DFT results

| formula | space group | case | method | remark | result |
|---|---|---|---|---|---|
| InGa$_{2}$Al$_{3}$P$_{6}$ | #157 | - | DFT (LDA) | - | hole effective mass (harmonic mean over directions) 0.299 mₑ; G$_{VRH}$ 47.10 GPa; Young's modulus (Voigt–Reuss–Hill average) 119.5 GPa; maximum phonon frequency at Γ (simulation cell) 432.1 cm-1; ΔE$_{mix}$ vs. P3m1 GaAlP$_{2}$ and P3m1 InAlP$_{2}$ -5.384 meV atom⁻¹; isotropic Poisson ratio (VRH) 0.268 |
| HfZrS4 | P21/m | sheet, 2 layers | vdW-DF | - | hole effective mass (harmonic mean over directions) 0.267 mₑ |
| ordered PbS$_{0.5}$Se$_{0.5}$ | #31 | - | DFT-PBE | doubtful: the gap is so narrow that the bands may be inverted | hole effective mass (harmonic mean over directions) 0.124 mₑ |
| ordered In$_{0.5}$Ga$_{0.5}$S$_{0.75}$Se$_{0.25}$ | #6 | - | DFT-PBE | - | hole effective mass (harmonic mean over directions) 0.548 mₑ |